* isolated slab with 8 metal-atom layers built from bulk P21/c Hf0.5Zr0.5O2 in the (-101) orientation, alternate-plane Hf/Zr ordering, 1 O_ads (peroxo) per 35 Å² on each side: one-shot HSE06 on r²SCAN+rVV10 orbitals and geometries (remark: not checked against measurements; the k-mesh can miss a band edge) ionisation energy on the higher-vacuum-level side 8.15 eV, ionisation energy I measured to the lower of the slab's two vacuum levels 6.99 eV, χ (face with higher E_vac) 3.39 eV, electron affinity of the surface with the lower vacuum level 2.23 eV, calculated band gap Eg (counting any surface states) 4.76 eV
* free-standing (001) slab of polar orthorhombic (Pca21) HfO2 with 6 cation layers, polar c axis, 1×2 supercell, 2 OH⁻ adsorbed on the positive surface and as many H⁺ on the negative, 2 Lu substituting for Hf and 1 O vacancy, all per 52 Å² cell, dopants in the central layers: one-shot HSE06 on r²SCAN+rVV10 orbitals and geometries (remark: not checked against measurements; sensitive to the arrangement of H; the k-mesh can miss a band edge; 4f levels left out) ionization energy at the positive polar face 7.44 eV, IP (P⁻ surface) 7.85 eV, E_vac − E_CBM at the positive polar face 1.98 eV, EA (negative polar face) 2.39 eV, calculated band gap Eg (counting any surface states) 5.45 eV
* free-standing rutile (P42/mnm) TiO2(100) slab with 8 cation layers, clean surface: HSE06 on r²SCAN+rVV10 geometries (remark: this method missed its lab check; the k-mesh can miss a band edge) ionisation energy from the bulk band edge (mean of both faces) 8.46 eV
* free-standing (011) slab of polar orthorhombic (Pca21) HfO2 with 8 cation layers, c as the polar axis, 3 surface oxygen exchanged one-for-one for NH on each side per 37 Å² cell: r²SCAN+rVV10 (remark: the same calculation in HSE06 missed its lab check; sensitive to the arrangement of H; the k-mesh can miss a band edge) bulk-referenced ionization potential of the positively polarized surface 4.91 eV, ionisation potential from the bulk valence band maximum at the negatively polarised face 6.23 eV
* free-standing (011) slab of polar orthorhombic (Pca21) ZrO2 with 8 cation layers, c as the polar axis, biaxial strain of +1.5%, OH⁻/H⁺ adsorbed on the positive/negative polar surfaces, 1 each per 39 Å²: one-shot HSE06 on r²SCAN+rVV10 orbitals and geometries (remark: this method missed its lab check; sensitive to the arrangement of H; the k-mesh can miss a band edge) bulk-referenced ionization potential of the positively polarized surface 8.07 eV, ionisation potential from the bulk valence band maximum at the negatively polarised face 6.68 eV
* (11-20) slab in vacuum with 10 cation layers cleaved from bulk wurtzite ZnO (space group P6_3mc), clean surface: one-shot HSE06 on r²SCAN+rVV10 orbitals and geometries (remark: not checked against measurements; the k-mesh can miss a band edge) ionisation energy (mean of both faces) 7.31 eV, χ (mean of both faces) 4.53 eV, calculated band gap Eg (counting any surface states) 2.78 eV
* (10-10) slab in vacuum with 6 cation layers cleaved from bulk wurtzite GaN (space group P6_3mc), 5 adsorbed H2O per face in a 2×1 cell (33 Å²): r²SCAN+rVV10 (remark: not checked against measurements; some molecules are loosely bound and turn easily; sensitive to the arrangement of H; the k-mesh can miss a band edge) ionisation energy (mean of both faces) 7.04 eV, χ (mean of both faces) 4.47 eV, calculated band gap Eg (counting any surface states) 2.58 eV
* (001) slab in vacuum with 6 cation layers cleaved from bulk θ-Al2O3 (space group C2/m), 2 HCl adsorbed per side per 34 Å², (2×1) surface unit cell, indices of the 11.8 × 2.9 × 5.6 Å bulk cell: one-shot HSE06 on r²SCAN+rVV10 orbitals and geometries (remark: not checked against measurements; sensitive to the arrangement of H; the k-mesh can miss a band edge) ionisation energy (mean of both faces) 6.79 eV, χ (mean of both faces) 2.35 eV, calculated band gap Eg (counting any surface states) 4.43 eV
* isolated slab with 6 metal-atom layers built from bulk P21/c HfO2 in the (-111) orientation, bare, doped with 1 Al for Hf and 1 F for O per 44 Å² cell, dopants in the outermost cation layer: one-shot HSE06 on r²SCAN+rVV10 orbitals and geometries (remark: not checked against measurements; the k-mesh can miss a band edge) ionization energy of the surface near the dopants 7.53 eV, ionization potential on the side away from the dopants 7.60 eV, electron affinity of the surface near the dopants 2.11 eV, EA (far face) 2.19 eV, calculated band gap Eg (counting any surface states) 5.41 eV